Computed values

According to SevenNet-l3i5+D3(BJ) (machine-learned potential), Ba2ZrHfO6 [P4/mmm] has a formation energy of -3.40 eV/atom.
According to DFT-LDA, Hf2MoTiO8 [Pmm2] has a volume of 10.0 Å³/atom.
According to TPSS, TaW2Si6 [C2/m] has a density of states within about 0.2 eV of the Fermi level of 0.240 states/eV per atom.
At the HSE06@PBE level, SnCdO2 [P4/nmm] shows a theoretical band gap of 1.52 eV.
According to PET-OMAD-S (machine-learned potential), Au5Cu [R32] has a volume of 16.2 Å³/atom.
According to GGA-PBE, Ba2TiRuO6 [C2/m] (on the lattice of Ba2PbRuO6) has a mean distance to the nearest neighbour of 2.205 Å and a mean distance from the Ti site to its 6 nearest neighbours of 2.101 Å.
At the CHGNet 0.3.0 (machine-learned potential) level, BaCaMn2O6 [P4/mmm] (remark: not the ground state) shows a bulk modulus of 106 GPa.
According to PBE+D3(BJ), 2H-stannic sulfide has a lowest optical phonon at the zone centre (negative if imaginary) of 199.6 cm⁻¹, a mean electronic relative permittivity of 8.060 and a long-wavelength refractive index (mean over directions) of 2.839. Experimentally, it has an electronic permittivity of 5.7 (along c, infrared reflectivity) and a refractive index of 2.16 (along c).